Relaxed structures from a DFT study of these cases:
- an O vacancy with added H near the interface of orthorhombic HfO2(100) on amorphous SiO2
- an O vacancy near the interface of orthorhombic HfO2(100) on amorphous SiO2

They can include metastable forms and reference structures, such as a clean host or a free molecule. Learned potentials proposed many of the starting structures, and made any amorphous part.

A periodic cell (Hf50O173Si37, charge +2), relaxed in r2SCAN:
260
Lattice="11.2608 0 0 0.0512 11.2991 0 0 0 25.829" pbc="T T T"
O 11.126 10.238 0.004
O 6.676 1.088 0.106
O 2.842 6.022 0.118
O 4.905 7.663 0.208
O 9.242 1.897 0.259
O 0.303 6.758 0.294
O 7.208 8.848 0.262
O 4.832 4.136 0.389
O 2.415 10.916 0.36
Hf 2.392 1.833 0.903
Hf 9.053 4.105 0.896
Hf 1.065 4.946 0.874
Hf 3.518 9.293 1.042
Hf 11.223 8.579 1.138
Hf 4.59 5.874 1.227
Hf 6.776 10.699 1.21
Hf 5.862 2.785 1.305
Hf 10.405 0.611 1.387
Hf 8.172 7.38 1.369
O 8.728 10.695 1.728
O 4.209 1.591 1.762
O 10.845 3.685 1.798
O 6.523 6.182 1.844
O 1.824 8.414 1.855
O 0.925 1.089 2.417
O 7.654 3.32 2.378
O 2.002 3.392 2.401
O 5.314 10.051 2.381
O 8.835 5.585 2.55
O 9.874 7.901 2.52
O 3.208 5.567 2.615
O 10.981 10.187 2.638
O 6.453 1.015 2.691
O 4.121 7.896 2.653
O 0.702 6.104 2.924
O 5.279 3.973 3.013
O 7.465 8.596 3.002
O 3.003 10.674 2.995
O 9.748 1.616 3.085
Hf 4.582 0.506 3.558
Hf 0.246 2.837 3.552
Hf 7.01 5.094 3.588
Hf 2.372 7.286 3.556
Hf 9.211 9.664 3.654
Hf 3.405 4.05 3.948
Hf 5.612 8.554 3.935
Hf 1.246 10.836 3.927
Hf 7.905 1.81 3.96
Hf 10.241 6.282 3.963
O 3.463 1.952 4.431
O 10.278 4.219 4.481
O 5.787 6.484 4.466
O 1.234 8.746 4.475
O 8.048 11.054 4.504
O 0.493 1.282 4.98
O 7.257 3.56 5.019
O 9.51 8.08 5.022
O 5.024 10.315 5
O 2.725 5.799 5.065
O 1.65 3.533 5.176
O 8.407 5.818 5.195
O 10.643 10.344 5.207
O 6.131 1.297 5.277
O 3.945 8.038 5.298
O 9.099 2.025 5.728
O 4.641 4.244 5.69
O 0.145 6.511 5.699
O 6.903 8.796 5.69
O 2.439 11.033 5.703
Hf 2.286 1.785 6.209
Hf 9.057 4.077 6.22
Hf 4.558 6.285 6.218
Hf 11.291 8.609 6.192
Hf 6.813 10.854 6.229
Hf 10.299 0.628 6.535
Hf 5.846 2.871 6.591
Hf 1.337 5.105 6.564
Hf 8.07 7.414 6.557
Hf 3.633 9.643 6.587
O 10.876 3.955 7.112
O 6.373 6.244 7.129
O 1.877 8.513 7.082
O 8.618 10.788 7.147
O 4.101 1.776 7.156
O 0.799 1.142 7.537
O 3.116 5.639 7.628
O 9.836 7.947 7.619
O 5.385 10.214 7.63
O 7.609 3.448 7.683
O 8.749 5.679 7.828
O 10.979 10.171 7.764
O 6.494 1.179 7.922
O 1.964 3.378 7.875
O 4.198 7.995 7.997
O 0.723 6.231 8.308
O 3.049 10.812 8.341
O 9.723 1.747 8.384
O 5.259 3.981 8.38
O 7.473 8.542 8.379
Hf 0.141 2.896 8.85
Hf 2.368 7.405 8.752
Hf 9.168 9.72 8.844
Hf 4.715 0.649 8.873
Hf 6.96 5.199 8.852
Hf 1.182 10.842 9.056
Hf 3.439 4.016 9.21
Hf 10.139 6.449 9.166
Hf 7.896 1.929 9.296
Hf 5.672 8.707 9.328
O 1.232 8.773 9.644
O 5.722 6.583 9.737
O 10.316 4.386 9.799
O 3.518 1.974 9.908
O 8.205 11.231 9.927
O 0.635 1.287 10.045
O 2.772 5.856 10.189
O 9.56 8.155 10.23
O 5.142 10.488 10.222
O 10.654 10.399 10.304
O 7.305 3.732 10.384
O 8.359 5.989 10.418
O 6.178 1.496 10.6
O 1.63 3.595 10.554
O 4.077 8.231 10.919
O 4.627 4.246 10.995
O 0.079 6.564 11.028
O 2.179 10.894 11.019
O 9.19 2.26 11.078
O 6.965 8.926 11.058
Hf 4.529 6.297 11.332
Hf 2.183 1.596 11.413
Hf 9.071 4.292 11.441
Hf 0.09 8.704 11.397
Hf 9.972 0.477 11.639
Hf 6.705 10.956 11.647
Hf 1.378 5.26 11.672
Hf 8.148 7.539 11.924
Hf 5.984 3.033 12.066
Hf 3.238 9.682 12.24
O 1.765 8.371 12.293
O 6.21 6.264 12.399
O 0.344 1.632 12.536
O 8.442 11.138 12.547
O 10.958 4.215 12.561
O 2.921 6.048 12.843
O 9.824 8.242 12.849
O 3.412 0.868 12.883
O 10.949 10.379 12.897
O 8.807 5.76 12.96
O 6.021 1.24 13.083
O 5.165 10.284 13.059
O 1.97 3.503 13.244
O 7.68 3.641 13.184
Si 0.376 2.992 13.383
O 4.593 3.429 13.488
O 7.261 8.05 13.725
Si 4.748 0.448 13.753
Si 6.225 6.878 13.951
Si 10.271 9.356 13.984
Si 8.1 4.917 14.182
O 2.773 9.786 14.208
O 4.693 7.192 14.332
Si 3.267 3.583 14.352
Si 3.259 6.436 14.439
O 11.103 2.769 14.828
O 6.78 5.628 14.817
O 0.27 8.781 14.781
O 3.22 4.991 15.137
O 9.121 9.646 15.072
O 2.292 7.382 15.249
Si 1.828 8.942 15.194
O 4.681 0.661 15.362
O 2.86 2.428 15.398
O 9.128 4.845 15.412
O 0.388 0.342 15.909
Si 11.081 1.83 16.15
Si 4.06 1.837 16.332
O 9.508 7.357 16.356
O 9.519 1.668 16.501
O 5.056 3.124 16.478
Si 9.15 8.944 16.559
Si 9.525 5.778 16.715
O 1.747 9.558 16.701
Si 0.51 10.52 17.114
O 10.931 5.148 17.209
O 0.619 2.688 17.257
O 7.49 3.08 17.267
O 7.717 9.109 17.332
O 10.365 9.711 17.329
Si 6.023 3.555 17.711
O 3.596 1.425 17.828
Si 8.719 2.2 17.797
O 8.565 5.54 17.964
Si 11.139 3.825 18.145
O 6.048 5.127 18.122
O 0.717 0.097 18.448
O 8.156 0.925 18.591
O 9.75 3.126 18.649
Si 7.037 8.883 18.819
Si 7.32 5.786 18.934
O 5.549 2.687 18.985
O 5.427 9.009 19.111
O 7.313 7.356 19.223
Si 4.207 1.842 19.302
O 0.78 4.216 19.396
O 1.299 6.847 19.643
O 7.75 9.931 19.815
Si 8.428 0.061 19.924
O 0.615 9.347 19.904
Si 0.321 10.918 19.931
O 4.627 0.506 20.076
O 10.032 11.148 20.169
O 3.291 2.682 20.359
O 7.499 5.051 20.358
Si 1.207 5.403 20.375
O 3.089 8.691 20.403
Si 1.55 8.204 20.498
Si 4.695 8.759 20.56
O 2.673 5.132 20.967
O 1.04 0.434 21.071
O 5.12 4.345 21.139
O 7.911 0.917 21.163
O 5.212 7.409 21.296
Si 3.61 3.913 21.403
Si 6.615 4.623 21.643
O 0.178 5.504 21.626
O 5.112 9.9 21.642
Si 4.68 0.16 21.664
O 0.999 7.96 22.013
O 7.255 3.276 22.239
O 3.272 0.374 22.37
Si 7.215 1.679 22.361
Si 1.706 0.647 22.508
O 5.712 1.105 22.475
O 6.509 5.763 22.795
Si 0.414 6.636 22.763
Si 5.468 7.006 22.843
O 3.443 3.66 23.004
O 1.433 2.134 23.095
O 4.08 6.689 23.607
O 10.316 6.769 23.624
O 1.201 10.885 23.615
O 8.062 1.374 23.719
O 6.166 8.207 23.711
O 1.582 6.242 23.798
Si 2.549 2.839 24.074
Si 2.8 6.963 24.593
O 3.331 1.73 24.936
O 2.627 8.488 25.115
Si 7.88 1.915 25.2
Si 10.112 6.431 25.205
Si 5.844 8.682 25.198
Si 1.117 11.07 25.195
O 1.876 3.57 25.43
O 10.609 4.773 25.448
O 7.393 3.418 25.566
O 5.173 10.11 25.584
O 0.568 1.242 25.723
O 8.572 5.884 25.775
O 9.611 7.98 25.803

A periodic cell (Hf50O173Si37, charge +2), relaxed in HSE06:
260
Lattice="11.2608 0 0 0.0512 11.2991 0 0 0 25.829" pbc="T T T"
O 11.134 10.224 0.012
O 6.689 1.08 0.119
O 2.847 6.011 0.107
O 4.913 7.658 0.216
O 9.248 1.895 0.256
O 0.309 6.753 0.29
O 7.213 8.845 0.26
O 4.85 4.139 0.389
O 2.417 10.911 0.361
Hf 2.386 1.819 0.905
Hf 9.058 4.1 0.899
Hf 1.069 4.944 0.881
Hf 3.522 9.287 1.048
Hf 11.223 8.565 1.146
Hf 4.591 5.868 1.229
Hf 6.777 10.688 1.22
Hf 5.865 2.782 1.307
Hf 10.403 0.599 1.387
Hf 8.169 7.372 1.369
O 8.729 10.697 1.736
O 4.206 1.601 1.768
O 10.847 3.7 1.808
O 6.52 6.185 1.853
O 1.826 8.418 1.86
O 0.914 1.086 2.417
O 7.649 3.321 2.382
O 1.995 3.382 2.405
O 5.307 10.051 2.387
O 9.864 7.9 2.524
O 3.19 5.562 2.602
O 8.828 5.586 2.555
O 10.976 10.182 2.64
O 6.448 1.013 2.695
O 4.117 7.892 2.66
O 0.695 6.12 2.92
O 5.276 3.989 3.004
O 7.461 8.61 2.992
O 3 10.685 2.993
O 9.748 1.621 3.078
Hf 4.576 0.503 3.558
Hf 0.238 2.83 3.553
Hf 7.008 5.09 3.589
Hf 2.364 7.279 3.554
Hf 9.208 9.659 3.655
Hf 3.401 4.045 3.941
Hf 5.611 8.552 3.94
Hf 1.244 10.831 3.929
Hf 7.904 1.806 3.964
Hf 10.235 6.279 3.967
O 3.472 1.957 4.438
O 10.285 4.226 4.488
O 5.797 6.489 4.472
O 1.243 8.751 4.479
O 8.059 11.06 4.51
O 0.5 1.278 4.98
O 7.263 3.559 5.02
O 9.514 8.077 5.024
O 5.03 10.316 5.002
O 2.733 5.794 5.057
O 1.655 3.53 5.176
O 8.412 5.816 5.201
O 10.648 10.341 5.207
O 6.145 1.297 5.285
O 3.962 8.036 5.314
O 9.109 2.032 5.721
O 4.65 4.245 5.679
O 0.156 6.518 5.689
O 6.916 8.804 5.682
O 2.448 11.038 5.696
Hf 2.287 1.781 6.206
Hf 9.056 4.074 6.222
Hf 4.562 6.271 6.211
Hf 11.29 8.607 6.191
Hf 6.816 10.85 6.229
Hf 10.297 0.627 6.537
Hf 5.846 2.87 6.595
Hf 1.336 5.103 6.56
Hf 8.069 7.415 6.562
Hf 3.634 9.643 6.593
O 10.876 3.968 7.116
O 6.37 6.261 7.137
O 1.874 8.527 7.085
O 4.101 1.792 7.161
O 8.618 10.802 7.158
O 0.795 1.15 7.534
O 3.11 5.652 7.622
O 9.833 7.953 7.621
O 5.383 10.225 7.627
O 7.604 3.457 7.684
O 8.74 5.688 7.832
O 10.976 10.178 7.764
O 6.489 1.192 7.931
O 1.962 3.39 7.877
O 4.183 8.023 8.026
O 0.718 6.238 8.297
O 3.048 10.831 8.331
O 9.724 1.764 8.376
O 5.257 4.002 8.371
O 7.474 8.559 8.376
Hf 2.356 7.406 8.743
Hf 0.141 2.898 8.844
Hf 9.173 9.722 8.847
Hf 4.709 0.653 8.867
Hf 6.953 5.205 8.855
Hf 1.183 10.843 9.057
Hf 3.44 4.021 9.215
Hf 10.137 6.448 9.168
Hf 7.899 1.935 9.3
Hf 5.677 8.715 9.338
O 1.237 8.78 9.646
O 5.727 6.598 9.747
O 10.325 4.393 9.805
O 3.531 1.986 9.917
O 8.237 11.248 9.947
O 0.649 1.294 10.035
O 2.778 5.868 10.192
O 9.565 8.157 10.23
O 5.164 10.503 10.216
O 10.664 10.401 10.305
O 7.312 3.739 10.382
O 8.367 5.992 10.422
O 6.197 1.507 10.609
O 1.644 3.602 10.558
O 4.638 4.263 10.988
O 0.089 6.569 11.022
O 4.108 8.252 10.959
O 2.192 10.902 11.009
O 9.196 2.27 11.071
O 6.983 8.944 11.057
Hf 4.526 6.314 11.337
Hf 2.181 1.597 11.409
Hf 9.073 4.295 11.442
Hf 0.089 8.706 11.396
Hf 9.952 0.476 11.635
Hf 1.376 5.26 11.674
Hf 6.703 10.968 11.655
Hf 8.144 7.54 11.925
Hf 5.981 3.045 12.062
O 1.764 8.388 12.291
Hf 3.234 9.695 12.256
O 6.211 6.266 12.399
O 0.341 1.638 12.523
O 10.96 4.216 12.563
O 8.431 11.166 12.563
O 2.912 6.051 12.847
O 9.823 8.239 12.848
O 3.399 0.858 12.889
O 10.929 10.377 12.893
O 8.808 5.763 12.961
O 6.004 1.255 13.08
O 5.163 10.301 13.062
O 7.678 3.654 13.178
O 1.96 3.506 13.254
Si 0.371 2.988 13.381
O 4.575 3.433 13.474
O 7.252 8.05 13.72
Si 4.74 0.46 13.755
Si 6.222 6.879 13.948
Si 10.268 9.351 13.984
Si 8.096 4.926 14.178
O 2.775 9.783 14.223
O 4.689 7.185 14.325
Si 3.262 3.588 14.352
Si 3.253 6.438 14.441
O 11.085 2.749 14.817
O 6.777 5.632 14.812
O 0.271 8.784 14.777
O 3.216 4.994 15.135
O 9.119 9.633 15.073
Si 1.825 8.944 15.201
O 2.293 7.385 15.254
O 4.68 0.669 15.363
O 2.866 2.436 15.4
O 9.115 4.855 15.414
O 0.371 0.341 15.92
Si 11.064 1.828 16.149
Si 4.063 1.843 16.332
O 9.5 7.354 16.366
O 9.505 1.672 16.502
O 5.06 3.124 16.48
Si 9.144 8.939 16.561
Si 9.515 5.777 16.721
O 1.734 9.562 16.705
Si 0.496 10.518 17.121
O 0.603 2.693 17.246
O 10.919 5.146 17.21
O 7.482 3.066 17.291
O 7.713 9.106 17.336
O 10.357 9.704 17.328
Si 6.018 3.554 17.717
O 3.596 1.43 17.824
Si 8.717 2.192 17.808
O 8.56 5.538 17.971
Si 11.129 3.825 18.143
O 6.048 5.125 18.122
O 0.686 0.1 18.455
O 8.181 0.915 18.608
O 9.747 3.123 18.65
Si 7.03 8.877 18.819
Si 7.314 5.784 18.938
O 5.532 2.695 18.989
O 5.42 8.996 19.111
O 7.308 7.353 19.22
Si 4.198 1.845 19.299
O 0.765 4.21 19.396
O 1.285 6.831 19.638
O 7.73 9.929 19.817
Si 8.431 0.044 19.939
O 0.638 9.34 19.876
Si 0.313 10.901 19.936
O 4.614 0.51 20.072
O 10.025 11.094 20.196
O 3.283 2.681 20.355
O 7.48 5.051 20.361
Si 1.197 5.392 20.375
O 3.087 8.65 20.401
Si 1.543 8.187 20.487
Si 4.688 8.747 20.558
O 2.665 5.122 20.955
O 1.025 0.413 21.082
O 7.924 0.909 21.174
O 5.107 4.337 21.165
O 5.221 7.412 21.305
Si 3.595 3.905 21.404
Si 6.606 4.618 21.649
O 0.18 5.497 21.632
O 5.084 9.898 21.631
Si 4.668 0.158 21.656
O 0.969 7.96 21.992
O 7.247 3.268 22.233
O 3.264 0.383 22.363
Si 7.213 1.672 22.361
Si 1.696 0.634 22.513
O 5.713 1.089 22.46
O 6.51 5.762 22.797
Si 0.409 6.639 22.76
Si 5.474 7.007 22.849
O 3.404 3.649 22.999
O 1.409 2.114 23.105
O 4.09 6.692 23.614
O 10.318 6.759 23.629
O 1.208 10.868 23.622
O 8.05 1.373 23.723
O 6.169 8.207 23.717
O 1.589 6.273 23.786
Si 2.524 2.826 24.077
Si 2.81 6.966 24.594
O 3.315 1.726 24.936
O 2.645 8.484 25.125
Si 7.883 1.909 25.206
Si 10.117 6.423 25.21
Si 5.849 8.677 25.203
Si 1.12 11.058 25.199
O 1.864 3.556 25.437
O 10.612 4.773 25.458
O 7.398 3.408 25.575
O 5.181 10.101 25.598
O 0.566 1.224 25.727
O 8.58 5.878 25.783
O 9.616 7.966 25.811

A periodic cell (Hf50O173Si37, charge -1, net moment 1 μB), relaxed in HSE06:
260
Lattice="11.2608 0 0 0.0512 11.2991 0 0 0 25.829" pbc="T T T"
O 9.655 7.978 0.009
O 11.174 10.222 0.035
O 6.724 1.08 0.144
O 2.883 6.013 0.157
O 4.947 7.643 0.215
O 9.284 1.917 0.284
O 0.353 6.775 0.317
O 7.249 8.852 0.254
O 4.883 4.16 0.412
O 2.454 10.925 0.378
Hf 2.4 1.843 0.947
Hf 9.082 4.125 0.954
Hf 1.099 4.97 0.971
Hf 3.556 9.307 1.096
Hf 11.26 8.578 1.196
Hf 4.627 5.879 1.296
Hf 6.817 10.688 1.261
Hf 10.428 0.618 1.434
Hf 5.884 2.803 1.351
Hf 8.202 7.389 1.401
O 8.767 10.721 1.74
O 4.227 1.615 1.772
O 10.872 3.708 1.843
O 6.564 6.201 1.874
O 1.863 8.436 1.889
O 0.95 1.1 2.44
O 7.675 3.33 2.412
O 2.017 3.4 2.422
O 5.313 10.059 2.384
O 3.205 5.571 2.648
O 8.862 5.601 2.567
O 4.158 7.88 2.635
O 9.891 7.912 2.551
O 6.464 1.022 2.714
O 10.999 10.2 2.668
O 0.724 6.13 2.932
O 5.297 4.021 3.012
O 7.484 8.665 2.964
O 3.022 10.69 3.002
O 9.774 1.634 3.1
Hf 4.596 0.518 3.596
Hf 0.266 2.847 3.612
Hf 7.042 5.106 3.643
Hf 2.427 7.305 3.615
Hf 9.25 9.666 3.714
Hf 7.926 1.815 4.017
Hf 3.429 4.068 4.014
Hf 10.274 6.285 4.018
Hf 5.643 8.566 3.957
Hf 1.268 10.845 3.977
O 3.497 1.979 4.443
O 10.311 4.234 4.51
O 5.816 6.511 4.468
O 1.262 8.763 4.495
O 8.082 11.068 4.514
O 0.519 1.295 5.007
O 7.281 3.567 5.04
O 9.541 8.084 5.038
O 5.057 10.325 4.992
O 2.749 5.813 5.102
O 1.679 3.548 5.199
O 8.447 5.814 5.191
O 3.933 8.058 5.224
O 10.688 10.349 5.247
O 6.174 1.302 5.301
O 9.14 2.033 5.739
O 4.668 4.261 5.704
O 0.189 6.526 5.711
O 6.939 8.803 5.652
O 2.473 11.061 5.69
Hf 2.297 1.806 6.265
Hf 9.071 4.08 6.289
Hf 4.56 6.334 6.268
Hf 0.081 8.612 6.262
Hf 6.839 10.857 6.268
Hf 10.323 0.641 6.615
Hf 8.094 7.41 6.587
Hf 3.637 9.649 6.597
Hf 5.842 2.875 6.654
Hf 1.364 5.126 6.654
O 10.904 3.978 7.149
O 6.403 6.222 7.098
O 1.915 8.53 7.132
O 4.121 1.747 7.156
O 8.652 10.797 7.154
O 0.839 1.146 7.573
O 9.879 7.935 7.611
O 5.393 10.209 7.595
O 7.614 3.433 7.693
O 3.148 5.655 7.665
O 8.741 5.678 7.806
O 4.27 7.948 7.815
O 11.009 10.184 7.811
O 6.503 1.163 7.946
O 1.993 3.39 7.889
O 0.774 6.245 8.343
O 7.513 8.551 8.293
O 3.071 10.79 8.33
O 9.743 1.758 8.398
O 5.246 3.948 8.401
Hf 4.722 0.647 8.925
Hf 0.194 2.893 8.93
Hf 6.92 5.198 8.898
Hf 2.511 7.403 8.868
Hf 9.222 9.708 8.879
Hf 10.165 6.402 9.17
Hf 5.703 8.665 9.249
Hf 1.236 10.798 9.164
Hf 7.911 1.915 9.349
Hf 3.424 4.02 9.335
O 5.672 6.572 9.666
O 1.242 8.736 9.678
O 10.245 4.322 9.784
O 3.529 1.979 9.939
O 8.288 11.228 9.94
O 0.615 1.24 10.076
O 2.754 5.802 10.223
O 9.536 8.138 10.179
O 5.207 10.436 10.151
O 7.277 3.699 10.385
O 8.368 5.951 10.367
O 10.709 10.319 10.371
O 3.881 8.183 10.46
O 6.162 1.446 10.604
O 1.599 3.565 10.572
O 6.974 8.916 10.921
O 4.637 4.281 11.045
O 11.192 6.526 11.007
O 2.358 10.909 11.016
O 9.115 2.202 11.145
Hf 4.415 6.395 11.432
Hf 2.167 1.592 11.47
Hf 9.023 4.266 11.467
Hf 0.217 8.574 11.474
Hf 9.942 0.388 11.665
Hf 6.662 10.907 11.656
Hf 8.21 7.546 11.796
Hf 1.288 5.364 11.856
Hf 5.883 3.039 12.103
O 6.351 6.361 12.125
Hf 3.164 9.339 12.178
O 10.82 4.031 12.491
O 0.282 1.509 12.568
O 8.41 11.036 12.551
O 9.861 8.176 12.848
O 3.108 5.679 12.903
O 3.433 1.114 12.952
O 8.752 5.806 12.953
O 10.953 10.316 12.967
O 5.067 10.376 12.971
O 6.057 1.252 13.109
O 4.582 7.727 13.13
O 1.895 3.303 13.242
O 7.449 3.806 13.2
Si 0.286 2.901 13.363
Si 6.073 7.235 13.523
O 7.257 8.279 13.496
O 4.566 3.424 13.61
Si 4.726 0.506 13.711
O 0.85 5.881 13.78
Si 10.286 9.259 13.995
Si 7.784 5.163 14.101
O 2.603 9.739 14.055
Si 2.332 6.077 14.343
Si 3.163 3.497 14.36
O 6.462 6.026 14.583
O 10.993 2.694 14.824
O 0.271 8.629 14.809
Si 1.845 8.851 15.137
O 9.162 9.594 15.112
O 2.874 4.833 15.227
O 2.563 7.396 15.224
O 4.71 0.628 15.354
O 2.832 2.325 15.444
O 8.664 4.993 15.448
O 0.371 0.306 15.947
Si 11.023 1.778 16.145
Si 4.072 1.789 16.315
O 9.469 7.351 16.448
O 5.03 3.107 16.497
O 9.473 1.575 16.558
Si 9.181 8.941 16.601
O 1.791 9.514 16.639
Si 9.365 5.764 16.691
O 10.761 5.014 17.033
Si 0.572 10.463 17.104
O 0.54 2.634 17.276
O 7.461 3.072 17.277
O 7.76 9.157 17.404
O 10.423 9.67 17.368
Si 5.996 3.564 17.7
O 3.661 1.366 17.838
Si 8.657 2.162 17.812
Si 11.034 3.804 18.084
O 6.045 5.139 18.107
O 8.582 5.55 18.073
O 0.91 11.278 18.468
O 8.028 0.941 18.648
O 9.688 3.084 18.666
Si 7.051 8.904 18.863
O 5.53 2.743 19.009
Si 7.285 5.793 18.958
O 7.261 7.364 19.244
O 5.441 9.062 19.16
Si 4.228 1.839 19.296
O 0.648 4.308 19.318
O 1.257 6.877 19.66
Si 8.421 0.075 19.945
O 7.779 9.922 19.89
Si 0.335 10.92 19.932
O 0.538 9.342 20.047
O 10.047 11.242 20.031
O 4.694 0.541 20.112
O 3.272 2.654 20.343
Si 1.15 5.414 20.345
O 7.428 5.061 20.384
O 3.069 8.697 20.38
Si 1.534 8.207 20.542
Si 4.672 8.779 20.58
O 2.624 5.086 20.877
O 0.995 0.44 21.11
O 7.976 0.89 21.241
O 5.062 4.337 21.192
O 5.187 7.435 21.324
Si 3.548 3.889 21.391
O 0.188 5.501 21.648
Si 4.674 0.185 21.693
Si 6.563 4.614 21.666
O 5.035 9.913 21.682
O 1.058 7.922 22.065
O 7.219 3.263 22.232
O 3.255 0.459 22.348
Si 7.235 1.67 22.404
Si 1.681 0.665 22.538
O 5.744 1.067 22.519
O 6.486 5.767 22.803
Si 0.455 6.606 22.811
Si 5.46 7.022 22.869
O 3.338 3.661 22.985
O 1.367 2.136 23.133
O 4.084 6.692 23.626
O 1.237 10.883 23.646
O 10.358 6.754 23.662
O 6.172 8.217 23.721
O 8.085 1.414 23.759
O 1.623 6.217 23.835
Si 2.491 2.849 24.109
Si 2.828 6.958 24.647
O 3.299 1.742 24.933
O 2.663 8.482 25.143
Si 5.872 8.679 25.224
Si 1.152 11.067 25.233
Si 7.913 1.928 25.256
Si 10.155 6.435 25.256
O 1.869 3.579 25.473
O 10.645 4.794 25.512
O 7.422 3.424 25.609
O 5.204 10.102 25.609
O 0.588 1.232 25.748
O 8.608 5.893 25.799
